Computed values

compound  symmetry  case  theory  CBM depth below vacuum [eV]
K2CdGeSe4  I-42m  (100) surface, 11.9 Å film  WC  3.64